First-principles data

rutile titanium(IV) oxide (P42/mnm), Mg–Mg complex (Mg_Ti–Mg_Ti), charge -1, spin 1/2, about C1 symmetry, nucleus: O with 3 Ti at 1.90 to 2.01 Å, 2.53 Å from the atom with the most spin by PBEsol on HSE06 geometries (remark: this charge is never the stable one) → ¹⁷O isotropic hyperfine coupling constant -3.18 MHz, uniaxial hyperfine constant b of the oxygen-17 nucleus (A∥ = a + 2b) -3.56 MHz, atomic spin population (Voronoi partitioning) 0.021 electrons
monoclinic HfO2 (P21/c), Ti on Hf's site next to interstitial Li, charge -1, spin 1, about C1 symmetry, nucleus: O with 3 Hf at 2.09 to 2.21 Å and 1 Ti at 2.16 Å, 2.16 Å from the atom with the most spin by DD-PBE0 on HSE06 geometries → ¹⁷O isotropic hyperfine coupling constant 1.06 MHz, uniaxial hyperfine constant b of the oxygen-17 nucleus (A∥ = a + 2b) -1.65 MHz, eQV_zz/h at the ¹⁷O nucleus 0.38 MHz, atomic spin population (Voronoi partitioning) 0.054 electrons
alpha-quartz GeO2 (P3121), F on O's site next to Si on Ge's site, charge 0, spin 1/2, about C1 symmetry, nucleus: O with 2 Ge at 1.73 to 1.78 Å, 1.78 Å from the atom with the most spin by DFT-HSE06 (remark: this charge is never the stable one) → ¹⁷O isotropic hyperfine coupling constant -90.3 MHz, uniaxial hyperfine constant b of the oxygen-17 nucleus (A∥ = a + 2b) -14.9 MHz, eQV_zz/h at the ¹⁷O nucleus -7.43 MHz, EFG asymmetry parameter η 0.48, atomic spin population (Voronoi partitioning) 0.091 electrons, s-orbital spin population in the atom's PAW sphere 0.010 electrons
zircon-type hafnium(IV) silicate, La–vacancy complex (La_Hf–V_O), charge +2, spin 1/2, about C1 symmetry, nucleus: O with 1 Si at 1.64 Å and 2 Hf at 2.11 to 2.26 Å, 2.68 Å from the atom with the most spin by r2SCAN on HSE06 geometries (remark: the defect's images may have set the spin's place; in a test radical the isotropic part was over 25% off the all-electron value) → ¹⁷O isotropic hyperfine coupling constant -5.84 MHz, uniaxial hyperfine constant b of the oxygen-17 nucleus (A∥ = a + 2b) -2.67 MHz
monoclinic ZrO2 (P21/c), Hf on Zr's site next to Y on Zr's site, charge +1, spin 1, about C1 symmetry, nucleus: O with 3 Zr at 2.09 to 2.40 Å and 1 O at 2.26 Å, 2.68 Å from the atom with the most spin by DD-PBE0 on HSE06 geometries → ¹⁷O isotropic hyperfine coupling constant -31.2 MHz, uniaxial hyperfine constant b of the oxygen-17 nucleus (A∥ = a + 2b) -34.2 MHz, eQV_zz/h at the ¹⁷O nucleus -7.26 MHz, atomic spin population (Voronoi partitioning) 0.523 electrons
MgO (magnesium monoxide) (Fm-3m), Ti–vacancy complex (Ti_Mg–V_Mg), charge -1, spin 1/2, about Cs symmetry, nucleus: O with 5 Mg at 2.11 to 2.16 Å and 1 Ti at 2.14 Å, 2.14 Å from the atom with the most spin by DFT-HSE06 → ¹⁷O isotropic hyperfine coupling constant 1.22 MHz, uniaxial hyperfine constant b of the oxygen-17 nucleus (A∥ = a + 2b) -0.70 MHz, eQV_zz/h at the ¹⁷O nucleus -0.66 MHz, EFG asymmetry parameter η 0.49, atomic spin population (Voronoi partitioning) 0.004 electrons, local p-channel spin population (PAW-sphere projection) -0.002 electrons
corundum (aluminum(III) oxide), C–Si complex (C_O–Si_Al), charge 0, spin 1/2, about C1 symmetry, nucleus: O with 4 Al at 1.85 to 1.97 Å, 2.74 Å from the atom with the most spin by DFT-HSE06 → ¹⁷O isotropic hyperfine coupling constant -24.4 MHz, uniaxial hyperfine constant b of the oxygen-17 nucleus (A∥ = a + 2b) -5.21 MHz, eQV_zz/h at the ¹⁷O nucleus 2.31 MHz, EFG asymmetry parameter η 0.44, atomic spin population (Voronoi partitioning) 0.036 electrons, s-orbital spin population in the atom's PAW sphere 0.003 electrons
A-type lanthanum sesquioxide, Al–Sr complex (Al_La–Sr_La), charge 0, spin 1/2, about C1 symmetry, nucleus: O with 4 La at 2.38 to 2.47 Å, 2.91 Å from the atom with the most spin by r2SCAN on HSE06 geometries (remark: a lower, rearranged state exists; in a test radical the isotropic part was over 25% off the all-electron value) → ¹⁷O isotropic hyperfine coupling constant -6.41 MHz, uniaxial hyperfine constant b of the oxygen-17 nucleus (A∥ = a + 2b) -7.31 MHz
wurtzite ZnO (P63mc), Ag on Zn's site next to Na on Zn's site, charge 0, spin 1, about Cs symmetry, nucleus: O with 2 Zn at 1.95 Å, 1 Ag at 2.06 Å and 1 Na at 2.24 Å, 2.06 Å from the atom with the most spin by DFT-HSE06 → ¹⁷O isotropic hyperfine coupling constant -23.1 MHz, uniaxial hyperfine constant b of the oxygen-17 nucleus (A∥ = a + 2b) -32.6 MHz, eQV_zz/h at the ¹⁷O nucleus -8.50 MHz, EFG asymmetry parameter η 0.64, atomic spin population (Voronoi partitioning) 0.434 electrons, s-orbital spin population in the atom's PAW sphere 0.009 electrons
ordered Hf0.5Zr0.5O2 (Pc), W-on-Hf substitution (W_Hf), polar orthorhombic phase, Hf and Zr in alternate (001) planes, charge -1, spin 3/2, about C1 symmetry, nucleus: O with 2 Zr at 2.01 to 2.14 Å and 1 W at 2.06 Å, 2.06 Å from the atom with the most spin by PBEsol on HSE06 geometries → ¹⁷O isotropic hyperfine coupling constant -1.05 MHz, uniaxial hyperfine constant b of the oxygen-17 nucleus (A∥ = a + 2b) 1.85 MHz, atomic spin population (Voronoi partitioning) 0.115 electrons
β-Ga2O3 (C2/m), Ti on Ga's site next to interstitial O, charge 0, spin 1/2, on the Ga site with 6 O at a mean 2.00 Å, about C1 symmetry, nucleus: O with 3 Ga at 1.81 to 1.96 Å, 4.35 Å from the atom with the most spin by r2SCAN on HSE06 geometries (remark: this charge is never the stable one; in a test radical the isotropic part was over 25% off the all-electron value) → ¹⁷O isotropic hyperfine coupling constant -19.5 MHz, uniaxial hyperfine constant b of the oxygen-17 nucleus (A∥ = a + 2b) -6.03 MHz
α-quartz silicon(IV) oxide, Ga–Cu complex (Ga_Si–Cu_i), charge +1, spin 1/2, about C1 symmetry, nucleus: O with 2 Si at 1.63 to 1.66 Å and 1 Cu at 2.37 Å, 2.37 Å from the atom with the most spin by r2SCAN on HSE06 geometries (remark: in a test radical the isotropic part was over 25% off the all-electron value) → ¹⁷O isotropic hyperfine coupling constant -12.5 MHz, uniaxial hyperfine constant b of the oxygen-17 nucleus (A∥ = a + 2b) -4.83 MHz